DFT results

- V6WPt (space group I4/mmm, tetragonal): r2SCAN-L density of states N(E) averaged over approximately EF ± 0.2 eV 0.718 states/eV per atom
- ZnFeSb (space group P4/nmm, tetragonal): LDA density of states N(E) averaged over approximately EF ± 0.2 eV 0.706 states/eV per atom
- ScFe2In (space group Fm-3m): PBEsol+SOC density of states N(E) averaged over approximately EF ± 0.2 eV 1.723 states/eV per atom, maximum local spin moment 1.908 μB, highest atom-resolved orbital moment mL in absolute value 0.102 μB
- TiBC (space group P63/mmc, hexagonal), cell parameters taken from ScBC: r²SCAN density of states N(E) averaged over approximately EF ± 0.2 eV 0.546 states/eV per atom, ħω_p (directional average) 6.118 eV, Drude plasma frequency for light polarized in the basal plane 5.987 eV, intraband plasma frequency ωp (E ∥ c) 6.371 eV, mean ρ0 × λ over crystal directions 6.684 10⁻¹⁶ Ω m², basal-plane ρλ 7.135 10⁻¹⁶ Ω m²